First-principles data

At the r²SCAN+rVV10 level, a shorted capacitor of wurtzite ZnO (0001) between Cu(111) electrodes (8 cation planes thick, fcc Cu strained to fit the film, abrupt single-domain model) (remark: not checked against measurements) shows a relative change in out-of-plane lattice spacing from bulk to film center at the same in-plane lattice of 0.2 % and an average out-of-plane polar displacement of cations relative to anions in the bulk of 0.63 Å. At the r²SCAN+rVV10 level, an MFM capacitor at 0 V (ferroelectric: tetragonal P4mm PbTiO3 (001), both electrodes: Pt (001)) (17 cation planes thick, ending in TiO2, fcc Pt strained to fit the film, abrupt single-domain model, with Al in place of all the outermost cations at its top interface, polarized toward the top interface, reached by spontaneous reversal from the opposite polarity) (remark: not checked against measurements) shows a relative change in out-of-plane lattice spacing from bulk to film center at the same in-plane lattice of -2.0 % and an average out-of-plane polar displacement of cations relative to anions in the bulk of 0.41 Å.